DFT results

We ran r2SCAN+rVV10 with HSE06 band edges on Si replacing Al in AlPS<sub>4</sub> (aluminum thiophosphate) (P-42c) and found that its no. of unpaired electrons for defect charge +1 is 0.00, its no. of unpaired electrons for defect charge 0 is 1 and its no. of unpaired electrons for defect charge -1 is 0.00.
When F replacing Se in Cs<sub>2</sub>Ac<sub>2</sub>ZrSe<sub>6</sub> (C2/m) (site 8j at 0.21 0.15 0.69) is calculated with r2SCAN+rVV10 with HSE06 band edges (remark: further charges may be stable), the no. of unpaired electrons for defect charge +1 is 0.00 and the no. of unpaired electrons for defect charge 0 is 1.
When Mg on Ga's site in monoclinic GaAlO3 (C2/m) is calculated with r2SCAN with HSE06 band edges (remark: further charges may be stable), the no. of unpaired electrons for defect charge 0 is 1 and the no. of unpaired electrons for defect charge -1 is 0.00.
We ran r2SCAN with HSE06 band edges on O vacancy in NaBa3TaO6 (R-3c) (remark: further charges may be stable) and found that its no. of unpaired electrons for defect charge +2 is 0.00, its no. of unpaired electrons for defect charge +1 is 1 and its no. of unpaired electrons for defect charge 0 is 0.00.
When S vacancy in CuAlS2 (P-4m2) is calculated with r2SCAN with HSE06 band edges, the no. of unpaired electrons for defect charge +2 is 0.00, the no. of unpaired electrons for defect charge 0 is 0.00 and the no. of unpaired electrons for defect charge -1 is 1.
When a S-on-Cd antisite defect in CdZnS<sub>2</sub> (Pna2<sub>1</sub>) is calculated with r2SCAN with HSE06 band edges, the no. of unpaired electrons for defect charge +2 is 0.00, the no. of unpaired electrons for defect charge +1 is 1, the no. of unpaired electrons for defect charge 0 is 0.00, the no. of unpaired electrons for defect charge -1 is 1 and the no. of unpaired electrons for defect charge -2 is 0.00.
When Nb vacancy in AgNb3O8 (Ibam) (site 8j at 0.25 0.23 0) is calculated with r2SCAN with HSE06 band edges, the no. of unpaired electrons for defect charge +1 is 0.00, the no. of unpaired electrons for defect charge 0 is 1, the no. of unpaired electrons for defect charge -2 is 1, the no. of unpaired electrons for defect charge -3 is 0.00 and the no. of unpaired electrons for defect charge -5 is 0.00.
We ran r2SCAN with HSE06 band edges on an O-on-N antisite defect in Zr<sub>3</sub>O<sub>3</sub>N<sub>2</sub> (Cm) (site 2a at 0.56 0 0.36) (remark: further charges may be stable) and found that its no. of unpaired electrons for defect charge +1 is 0.00 and its no. of unpaired electrons for defect charge 0 is 1.
We ran r2SCAN with HSE06 band edges on C replacing Ta in B-tantalum pentoxide and found that its no. of unpaired electrons for defect charge +3 is 0.00, its no. of unpaired electrons for defect charge +2 is 1, its no. of unpaired electrons for defect charge +1 is 0.00 and its no. of unpaired electrons for defect charge -1 is 0.00.
When a B vacancy in Ca<sub>2</sub>B<sub>6</sub>O<sub>11</sub> (dicalcium hexaborate) (P2<sub>1</sub>/c) (site 4e at 0.2 0.24 0.31) is calculated with r2SCAN with HSE06 band edges (remark: further charges may be stable), the no. of unpaired electrons for defect charge +3 is 0.00, the no. of unpaired electrons for defect charge +2 is 1, the no. of unpaired electrons for defect charge +1 is 0.00, the no. of unpaired electrons for defect charge 0 is 1, the no. of unpaired electrons for defect charge -1 is 0.00 and the no. of unpaired electrons for defect charge -2 is 1.
When Lu vacancy in Lu2Ti4O11 (C2/c) is calculated with r2SCAN with HSE06 band edges (remark: further charges may be stable), the no. of unpaired electrons for defect charge +3 is 0.00, the no. of unpaired electrons for defect charge +2 is 1, the no. of unpaired electrons for defect charge +1 is 2 and the no. of unpaired electrons for defect charge -3 is 0.00.
We ran r2SCAN+rVV10 with HSE06 band edges on Al vacancy in CuHg2AlSe4 (I-4) (remark: further charges may be stable) and found that its no. of unpaired electrons for defect charge 0 is 1, its no. of unpaired electrons for defect charge -1 is 0.00 and its no. of unpaired electrons for defect charge -3 is 0.00.